DFT results

According to r2SCAN+U, K₃Mn₂O₈ [R3̄m] has a D_calc of 2.95 g/cm³ and a D(EF) of 0.29 per eV per atom.
According to r2SCAN+U, Fe₇O₈ [Immm] has a D_calc of 5.45 g/cm³ and an energy relative to competing phases of 77 meV/atom.
According to r2SCAN, NaPt₆Zn₄In [I4/mmm] has a D_calc of 14.46 g/cm³, a crystal binding energy relative to isolated atoms of 4.19 eV per atom and a D(EF) of 0.223 per eV per atom.
According to r2SCAN+U, CsNaFe₂O₄ [R3̄] has a D_calc of 4.05 g/cm³ and an energy relative to competing phases of 84 meV/atom.
Measurements on LiYO2 (phase not stated) find a density of 4.12 g/cm³. At the r2SCAN level, LiYO₂ [R3̄m] shows a D_calc of 4.35 g/cm³, an energy relative to competing phases of 106 meV/atom and a crystal binding energy relative to isolated atoms of 5.91 eV per atom.
At the r2SCAN level, KLaPtO₃ [Pmmn] shows a D_calc of 7.16 g/cm³, an energy relative to competing phases of 179 meV/atom and a crystal binding energy relative to isolated atoms of 5.17 eV per atom.
According to r2SCAN, Li₂ReP [P4/nmm] has a D_calc of 7.70 g/cm³, an energy relative to competing phases of 330 meV/atom, a crystal binding energy relative to isolated atoms of 3.80 eV per atom and a D(EF) of 0.35 per eV per atom.
At the r2SCAN level, ScPdAl [Pnma] shows a D_calc of 5.62 g/cm³, an energy relative to competing phases of -9 meV/atom, a crystal binding energy relative to isolated atoms of 4.80 eV per atom and a D(EF) of 0.45 per eV per atom.
According to r2SCAN+rVV10, LiOsWO₆ [P2₁/c] has a D_calc of 8.51 g/cm³, an energy relative to competing phases of 51 meV/atom and a crystal binding energy relative to isolated atoms of 5.82 eV per atom.
According to PBE, NaMgSb [P4/nmm] has a D_calc of 3.35 g/cm³, an energy relative to competing phases of -112 meV/atom and a crystal binding energy relative to isolated atoms of 2.28 eV per atom.
At the r2SCAN level, MgRu₂Ge [Fm3̄m] shows a D_calc of 8.98 g/cm³, an energy relative to competing phases of 115 meV/atom, a crystal binding energy relative to isolated atoms of 4.71 eV per atom and a D(EF) of 0.86 per eV per atom.
At the r2SCAN level, Na₂Ir₂SnC [Immm] shows a D_calc of 7.34 g/cm³, a crystal binding energy relative to isolated atoms of 4.47 eV per atom and a D(EF) of 0.41 per eV per atom.
At the r2SCAN level, CuCoGa₄S₈ [C2] shows a D_calc of 3.84 g/cm³, an energy relative to competing phases of 52 meV/atom, a crystal binding energy relative to isolated atoms of 3.80 eV per atom and a D(EF) of 0.23 per eV per atom.
At the r2SCAN level, CrNiRh [Cmmm] (no spin) shows a D_calc of 9.90 g/cm³, a crystal binding energy relative to isolated atoms of 4.41 eV per atom and a D(EF) of 1.052 per eV per atom.
At the r2SCAN+rVV10 level, HgPdF6 [R-3] shows a D_calc of 6.54 g/cm³, an energy relative to competing phases of -40 meV/atom and a crystal binding energy relative to isolated atoms of 2.88 eV per atom.
According to r2SCAN, CaRhF₇ [P1̄] has a D_calc of 3.75 g/cm³, an energy relative to competing phases of 3 meV/atom and a crystal binding energy relative to isolated atoms of 3.97 eV per atom.
According to r2SCAN+U+rVV10, MnMoI₆ [P312] has a D_calc of 5.35 g/cm³, an energy relative to competing phases of 57 meV/atom and a D(EF) of 0.72 per eV per atom.
When Na2SnS3 (α (low-temperature), monoclinic, C2/c) is measured, the density is 3.39 g/cm³ (experimental density). According to PBEsol, Na₂SnS₃ [Cc] has a D_calc of 2.98 g/cm³.
At the PBE level, sodium bismuth sulfide [C2/c] (spin polarisation off) shows a D_calc of 5.00 g/cm³ and a crystal binding energy relative to isolated atoms of 3.17 eV per atom.
According to r2SCAN+rVV10, layered perovskite Rb₂MgF₄ has a D_calc of 4.06 g/cm³, an energy relative to competing phases of -8 meV/atom and a crystal binding energy relative to isolated atoms of 4.42 eV per atom.
At the PBE level, ThMnC [P4₂/mmc] shows a D_calc of 9.37 g/cm³, an energy relative to competing phases of 25 meV/atom, a crystal binding energy relative to isolated atoms of 6.20 eV per atom and a D(EF) of 0.66 per eV per atom.
According to PBE, SrBeSi [P6₃/mmc] has a D_calc of 3.20 g/cm³, a crystal binding energy relative to isolated atoms of 3.57 eV per atom and a D(EF) of 0.30 per eV per atom.
According to r2SCAN, Rh₂CrSn [Fm3̄m] has a D_calc of 10.24 g/cm³, an energy relative to competing phases of 31 meV/atom, a crystal binding energy relative to isolated atoms of 4.79 eV per atom and a D(EF) of 0.55 per eV per atom.
According to r2SCAN+rVV10, CsHgCl₃ [P3₁21] has a D_calc of 4.74 g/cm³, an energy relative to competing phases of -15 meV/atom and a crystal binding energy relative to isolated atoms of 2.59 eV per atom.